Simulation summary

## ordered CuBr0.5I0.5 in R3m, rhombohedral
PBEsol results
remark: without LO-TO splitting
top zone-centre optical mode: 170 1/cm

## NaAgClBr in R3m, rhombohedral, -0.75% (0001) biaxial strain
PBEsol results
remark: without LO-TO splitting
top zone-centre optical mode: 171 1/cm